DFT results

Pb3GeSe4 (#166) | PBEsol | shear modulus (Hill average) 32.62 GPa | Young's modulus (Hill average) 81.93 GPa | elastic constant C11 95.93 GPa | elastic constant C12 25.70 GPa | elastic constant C13 44.02 GPa | elastic constant C33 84.16 GPa
CuHg2AlSeS3 (#8) | PET-OMAD-S (machine-learned potential) | shear modulus (Hill average) 20.95 GPa | Young's modulus (Hill average) 56.89 GPa | highest zone-centre vibration of the computed cell 402.5 cm⁻¹ | energy of mixing from CuHg2AlS4 and CuHg2AlSe4 in the I-42m structure 2.536 meV/atom | Poisson's ratio (Hill average) 0.358 | longitudinal speed of sound in a polycrystal 3.892 km/s
Cd4Zn2Se2TeS3 (#1) | PET-MAD-S 1.6 (machine-learned potential) | shear modulus (Hill average) 19.04 GPa | Young's modulus (Hill average) 51.23 GPa | highest zone-centre vibration of the computed cell 303.8 cm⁻¹ | energy of mixing from Cd2ZnSeTe2 and Cd2ZnSeS2 in the Cmc21 structure 12.87 meV/atom | Poisson's ratio (Hill average) 0.345 | longitudinal speed of sound in a polycrystal 3.951 km/s
ordered CuInSe0.5S0.5Te (#5) | PBEsol | shear modulus (Hill average) 21.91 GPa | Young's modulus (Hill average) 58.44 GPa | highest zone-centre vibration of the computed cell 287.0 cm⁻¹ | Poisson's ratio (Hill average) 0.334 | longitudinal speed of sound in a polycrystal 3.885 km/s | transverse speed of sound in a polycrystal 1.941 km/s
ordered Sc0.125Ga0.75Al0.125N (#111) | GFN1-xTB (tight binding) | shear modulus (Hill average) 47.50 GPa | Young's modulus (Hill average) 123.4 GPa | elastic constant C11 146.4 GPa | elastic constant C12 78.93 GPa | elastic constant C13 79.58 GPa | elastic constant C33 150.7 GPa
NaScBi2O6 (R3) | MACE-MPA-0 (machine-learned potential) | shear modulus (Hill average) 42.99 GPa | Young's modulus (Hill average) 112.0 GPa | elastic constant C11 175.4 GPa | elastic constant C12 85.79 GPa | elastic constant C13 59.99 GPa | elastic constant C33 117.5 GPa
CsMg4PAs2 (#123) | MACE-MPA-0 (machine-learned potential) | shear modulus (Hill average) 13.97 GPa | Young's modulus (Hill average) 34.30 GPa | elastic constant C11 58.28 GPa | elastic constant C12 13.22 GPa | elastic constant C13 5.39 GPa | elastic constant C33 33.35 GPa
TaTi2Fe3Co3Si3 (#44) | PET-OMat-S (machine-learned potential) | shear modulus (Hill average) 96.94 GPa | Young's modulus (Hill average) 253.1 GPa | highest zone-centre vibration of the computed cell 356.0 cm⁻¹ | energy of mixing from TiFeCoSi and TaFeCoSi in the F-43m structure -2.748 meV/atom | Poisson's ratio (Hill average) 0.305 | longitudinal speed of sound in a polycrystal 6.531 km/s